DFT results

r2SCAN predicts that magnesite (MgCO3) in R-3c has a magnetic moment per atom of 0.00 Bohr magnetons per atom.